{"formula": "La2SI2", "sg": "R-3m", "xc": "r²SCAN+rVV10", "formation energy per atom [eV/atom]": -2.0}
{"formula": "TiNiCu", "sg": "Pnma", "xc": "r2SCAN", "formation energy per atom [eV/atom]": -0.3}
{"formula": "Y3Pt2", "sg": "R-3", "xc": "r2SCAN", "formation energy per atom [eV/atom]": -1.1}
{"formula": "Sr2NiCu6Zn", "sg": "C2/m", "xc": "r2SCAN", "formation energy per atom [eV/atom]": 0.0}
{"formula": "CaGaGe", "sg": "P63/mmc", "xc": "r2SCAN", "formation energy per atom [eV/atom]": -0.6}
{"formula": "CsCeZnS3", "sg": "Cmcm", "xc": "r²SCAN+rVV10", "formation energy per atom [eV/atom]": -1.7}
{"formula": "C10H6B2N4F4", "sg": "C2/m", "xc": "r²SCAN+rVV10", "formation energy per atom [eV/atom]": -0.5}
{"formula": "SrB2O(OH)6·2H2O", "sg": "P-1", "xc": "r²SCAN+rVV10", "formation energy per atom [eV/atom]": -1.7}
{"formula": "YCoSn2", "sg": "Cmcm", "xc": "r2SCAN", "formation energy per atom [eV/atom]": -0.4}
{"formula": "CoRhSb2", "sg": "Pnnm", "xc": "r2SCAN", "formation energy per atom [eV/atom]": -0.3}
{"formula": "Ti3SnC", "sg": "Cmcm", "xc": "r2SCAN", "formation energy per atom [eV/atom]": -0.7}
{"formula": "K2Zn2BiSb", "sg": "P-6m2", "xc": "r²SCAN+rVV10", "formation energy per atom [eV/atom]": -0.4}
{"formula": "LuOsB4", "sg": "Pbam", "xc": "r2SCAN", "formation energy per atom [eV/atom]": -0.6}
{"formula": "monoclinic HfF4", "xc": "r2SCAN", "formation energy per atom [eV/atom]": -4.1, "experiment": "formation enthalpy = -1931 kJ/mol (monoclinic)"}
{"formula": "Na3Ce2ScSe6", "sg": "C2/m", "xc": "r²SCAN+rVV10", "formation energy per atom [eV/atom]": -1.9}
{"formula": "CdSb2F12", "sg": "P-1", "xc": "r²SCAN+rVV10", "formation energy per atom [eV/atom]": -2.5}
{"formula": "Mg3Ag3Zn2", "sg": "Immm", "xc": "r2SCAN", "formation energy per atom [eV/atom]": -0.1}
{"formula": "TlI2Br6", "sg": "C2/c", "xc": "r²SCAN+rVV10", "formation energy per atom [eV/atom]": -0.2}
{"formula": "La3Ni3Cu", "sg": "Cmcm", "xc": "r2SCAN", "formation energy per atom [eV/atom]": -0.2}
{"formula": "Sc12MgNi6", "sg": "Im-3", "xc": "r2SCAN", "formation energy per atom [eV/atom]": -0.3}
{"formula": "Sc2Ni6B", "sg": "Fm-3m", "xc": "r2SCAN", "formation energy per atom [eV/atom]": -0.5}
{"formula": "Mg3RhIn2", "sg": "Cmmm", "xc": "r2SCAN", "formation energy per atom [eV/atom]": -0.3}
{"formula": "SrAg2In5", "sg": "Immm", "xc": "r2SCAN", "formation energy per atom [eV/atom]": -0.3}
{"formula": "CaMn6SiO12", "sg": "I41/acd", "xc": "r²SCAN+U", "formation energy per atom [eV/atom]": -2.4}